DFT results

BiYRa<sub>2</sub>O<sub>6</sub> [C2/m, #12]; r²SCANh+SOC; calculated band gap: 3.5 eV
Sc5C3N [P63mc]; HISS; calculated band gap: 0.8 eV